DFT results

ZrPo (10-10) surface in P6_3/mmc, d_slab = 16.3 Å / r²SCAN / mean nearest-neighbour distance 2.963 angstrom / slab thickness between the outermost nuclei 15.88 angstrom / shortest interatomic distance 2.840 angstrom
V2IrTe6 (110) surface in C2/m, d_slab = 7.7 Å / r²SCAN / mean nearest-neighbour distance 2.579 angstrom / slab thickness between the outermost nuclei 7.200 angstrom / shortest interatomic distance 2.543 angstrom
NaCl-type neptunium monoselenide (110) surface, d_slab = 8.0 Å / GGA-PBEsol / mean nearest-neighbour distance 2.820 angstrom / slab thickness between the outermost nuclei 6.391 angstrom / shortest interatomic distance 2.780 angstrom
MgZrNi2, (010) slab, thickness: approx. 10 Å, indexing: ordered cell, substitution: Cd for outermost Mg / GGA-PBEsol / mean nearest-neighbour distance 2.497 angstrom / geometric thickness (center to center of the outermost atoms) 8.385 angstrom / separation between a replacement atom and the closest atom in the rest of the thin film 2.612 angstrom